First-principles data

orthorhombic K3S4W [#62], (010)-oriented surface; r2SCAN; surface energy 0.2 J m⁻²
beta-NaFeO2-type GeN2Zn, (210)-oriented surface; r2SCAN (remark: may be polar); surface energy 2.0 J m⁻²
AuCrO2 [R-3m], (01-15) surface; r2SCAN (remark: may be polar); surface energy 1.3 J m⁻²
triclinic As24BeMg11Si11Sn [#1], (11-1)-oriented surface; r2SCAN (remark: may be polar); surface energy 0.8 J m⁻²
cubic SbTc2V [#225], (331)-oriented surface; r2SCAN+rVV10; surface energy 2.5 J m⁻²
orthorhombic GaIn2N3 [#36], (010)-oriented surface; r2SCAN; surface energy 1.5 J m⁻²
Ta4Co2C [Fd-3m], (110) surface; r2SCAN; surface energy 3.1 J m⁻²
trigonal C2In2Ti3 [#164], (0001)-oriented surface; r2SCAN; surface energy 0.6 J m⁻²